Simulation summary

Compound; Space group; Functional; Static dielectric constant
triclinic ordered Ga0.2Sc0.2Al0.6N; #1; GGA-PBEsol; 10.2
2H-ScCuO2; -; GGA-PBEsol; 13.5